Compound & Space group & System & Functional & Remark & Result \\
\hline
V2Mo2Ge3Si5 & Amm2 & - & r2SCAN meta-GGA & - & density of states within about 0.4 eV of the Fermi level 0.338 states/eV per atom \\
HgPbS2 & P-6m2 & - & rev-vdW-DF2 & - & volume 33 Å³ per atom \\
RuNi5Cu2Al8 & Cmmm & - & PET-OMat-S (machine-learned potential) & without LO-TO splitting & highest zone-center phonon 380 cm⁻¹ \\
SnPbSi2Ge4 & I-4 & +2% (001) biaxial strain & GFN1-xTB (tight binding) & - & energy relative to the unstrained cell 5.559 meV/atom; mean in-plane stress, positive in tension 1.668 GPa \\
Ba2BiTaO6 & Amm2 & - & MACE-MPA-0 (machine-learned potential) & without LO-TO splitting & highest zone-center phonon 748 cm⁻¹ \\
Ru4HfTaSi4 & P4/mmm & - & DFT (PBEsol) & - & density of states within about 0.2 eV of the Fermi level 0.568 states/eV per atom \\
ErRuNiSi2 & I-4m2 & - & DFT (PBE) & - & volume 16 Å³ per atom \\
KLaTi2O6 & P4/mmm & -0.8% biaxial strain in the (001) plane & DFT (PBE) & - & lattice constant a 3.902 Å; lattice constant c 7.933 Å; density 5.083 g/cm³; mean distance to the nearest neighbour 2.110 Å; shortest distance from La to its first shell of neighbours 2.668 Å; longest distance from La to its first shell of neighbours 2.759 Å \\